monoclinic copper cadmium aluminum telluride (CuCdAlTe3) [Cm], magnesium dopant on a copper site, defect formation energy minimized over growth conditions by r²SCAN+rVV10 with HSE06 band edges → defect formation energy ΔHD,q (q = +1, EF = EV) -0.04 eV, defect formation energy ΔHD,q (q = 0, EF = EV) 1.46 eV, defect formation energy ΔHD,q (q = -1, EF = EV) 2.99 eV
tetragonal strontium calcium oxide (Sr4CaO5) [I4/m], native oxygen interstitial, defect formation energy minimized over growth conditions by r²SCAN with HSE06 band edges → defect formation energy ΔHD,q (q = +2, EF = EV) 1.73 eV, defect formation energy ΔHD,q (q = +1, EF = EV) 1.43 eV, defect formation energy ΔHD,q (q = 0, EF = EV) 1.33 eV, defect formation energy ΔHD,q (q = -1, EF = EV) 5.04 eV, defect formation energy ΔHD,q (q = -2, EF = EV) 7.63 eV
orthorhombic CaSiN2, vacant nitrogen site, crystallographic site 8c, frac. coords. [0.2, 0.57, 0.41] by r²SCAN with HSE06 band edges (remark: further charges may be stable) → 0–0 transition energy for electron capture starting from charge state +3 3.32 eV, lattice reorganization energy λ (e⁻ capture, initial q = +3) 1.48 eV, avg. phonon energy (e⁻ capture at q = +3) 54 meV, lower bound on the Huang–Rhys factor S for electron capture in charge state +3 27.2, classical activation energy for non-radiative electron capture by a centre of charge +3 0.57 eV, emission maximum assuming radiative electron capture by a center of charge +3 1.84 eV
monoclinic ZrO2, fluorine dopant on an oxygen site paired with a hafnium dopant on a zirconium site by PBE0 → E_bind (energy released on pairing) for F_O[+] + Hf_Zr[0] → (F_O–Hf_Zr)[+] 0.00 eV, E_bind (energy released on pairing) for F_O[0] + Hf_Zr[0] → (F_O–Hf_Zr)[0] -0.02 eV
antiperovskite Fe3SnC [Pm-3m], (100) surface, ending in Fe2C over FeSn by DFT-r2SCAN → work function 4.76 eV
tetragonal intermetallic Zr2Zn(001) [I4/mmm], terminated by Zr over Zn by DFT-r2SCAN → work function 4.05 eV
SrNb2O6 [C2/m], (20-1) surface, ending in O over Nb, from the bulk band edges by DFT-r2SCAN → ionization energy 9.59 eV
Rh2O3(II)-type Fe2O3 [Pbcn], (100) surface, ending in O over Fe by r²SCAN+U → surface energy per unit area 1.16 J/m²; vs experimental value: Fe2O3 (haematite, R-3c): mean surface energy = 1.357 J/m² (surface free energy in vacuo)
triclinic lutetium gallium sulfide (Lu5GaS9) [P-1], magnesium dopant on a gallium site by r²SCAN with HSE06 band edges → PL band width W(300 K) for electron capture by the 0 state 0.44 eV
cubic inverse perovskite Ca3GeO(210), terminated by half a plane of CaGe over Ca2O, from the bulk band edges by DFT-r2SCAN → ionization energy 2.65 eV
aluminum arsenide (AlAs), oxygen dopant on an arsenic site paired with a silicon dopant on an aluminum site by DFT-r2SCAN → E_bind (energy released on pairing) for O_As[+] + Si_Al[+] → (O_As–Si_Al)[2+] -0.76 eV, E_bind (energy released on pairing) for O_As[0] + Si_Al[+] → (O_As–Si_Al)[+] 0.43 eV, E_bind (energy released on pairing) for O_As[-] + Si_Al[+] → (O_As–Si_Al)[0] 1.18 eV
AlN, La migration by the vacancy mechanism, wurtzite, on Al's site, paired with a vacancy of Al, charge -3 by DFT-HSE06 (remark: this method missed its lab check) → migration barrier in the (0 0 1) plane 3.27 eV
monoclinic Mn1 O3 Se1(011) [P21/c], terminated by O over Mn and SeO2, from the bulk band edges by DFT-HSE06 → ionization energy 6.32 eV
ZrPdCuSi2 [I-4m2], dilute P solute by DFT-r2SCAN (remark: it replaces Si; with a chemical potential of -0.35 eV for the replaced atom) → heat of solution with respect to the pure elemental solute -0.34 eV
spinel ZnIn2O4 [Fd-3m], nitrogen dopant on an oxygen site by r²SCAN with HSE06 band edges → ZPL position for hole capture by a center of charge -1 2.06 eV, Franck-Condon shift dFC for capture of a hole by a center of charge -1 0.61 eV, average vibrational quantum for hole capture by a center of charge -1 46 meV, Huang–Rhys factor S (lower bound, hole capture, q = -1) 13.2, classical activation barrier to radiationless hole capture at a centre of charge -1 0.87 eV, peak photon energy emitted if hole capture by the -1 charge state is radiative 1.45 eV
rhombohedral O12 Se1 Y6 [R-3], vacant yttrium site by r²SCAN with HSE06 band edges → number of unpaired electrons in the +3 charge state 2, number of unpaired electrons in the +2 charge state 1, number of unpaired electrons in the +1 charge state 0.00, number of unpaired electrons in the 0 charge state 1, number of unpaired electrons in the -1 charge state 0.00, number of unpaired electrons in the -2 charge state 1
Hf2Pt2InSb [I-42d], (112) surface, ending in 2 Hf over 2 Pt, from the bulk band edges by DFT-r2SCAN → E_vac − E_CBM 2.68 eV
rhombohedral Ba2 O6 Sr1 Te1 [R-3], vacant barium site by r²SCAN with HSE06 band edges (remark: further charges may be stable) → PL band width W(300 K) for electron capture by the -1 state 0.73 eV
BaSnSi3O9 [P-6c2], Tm on Ba's site, in the growth that favours it most by r²SCAN with HSE06 band edges → defect formation energy ΔHD,q (q = +1, EF = EV) -1.15 eV, defect formation energy ΔHD,q (q = -1, EF = EV) 7.56 eV
triclinic strontium gallium oxide (Sr3Ga4O9) [P-1], lithium dopant on a strontium site, 2i position, fractional coordinates 0.06, 0.05, 0.19 by r²SCAN with HSE06 band edges → PL band width W(300 K) for electron capture by the 0 state 0.64 eV
La3CoWO6S3 [P63/m], W vacancy, in the growth that favours it most by r²SCAN with HSE06 band edges → defect formation energy ΔHD,q (q = -2, EF = EV) 10.81 eV, defect formation energy ΔHD,q (q = -5, EF = EV) 11.62 eV, defect formation energy ΔHD,q (q = -6, EF = EV) 12.79 eV
wolframite-type InNbO4, native oxygen interstitial, defect formation energy minimized over growth conditions by r²SCAN with HSE06 band edges (remark: further charges may be stable) → defect formation energy ΔHD,q (q = +2, EF = EV) 0.63 eV, defect formation energy ΔHD,q (q = +1, EF = EV) 1.58 eV, defect formation energy ΔHD,q (q = 0, EF = EV) 2.88 eV, defect formation energy ΔHD,q (q = -1, EF = EV) 5.86 eV, defect formation energy ΔHD,q (q = -2, EF = EV) 8.25 eV
orthorhombic N2 O1 Si2 [Cmc21], boron dopant on a silicon site paired with a carbon dopant on a nitrogen site by DFT-HSE06 (remark: B_Si–C_N can rearrange into a lower defect) → acceptor ionization energy (0/-) 1.47 eV, (0/-) charge transition level below the CBM 5.14 eV, (-/2-) charge transition level above the VBM 4.11 eV, (-/2-) charge transition level below the CBM 2.50 eV
hexagonal molybdenum oxide (MoO3) [P63/m], vacant oxygen site, 6h position, fractional coordinates 0.01, 0.28, 0.25 by r²SCAN with HSE06 band edges (remark: further charges may be stable) → ZPL position for hole capture by a center of charge +1 1.97 eV, Franck-Condon shift dFC for capture of a hole by a center of charge +1 0.90 eV, average vibrational quantum for hole capture by a center of charge +1 89 meV, Huang–Rhys factor S (lower bound, hole capture, q = +1) 10.1, classical activation barrier to radiationless hole capture at a centre of charge +1 0.32 eV, peak photon energy emitted if hole capture by the +1 charge state is radiative 1.07 eV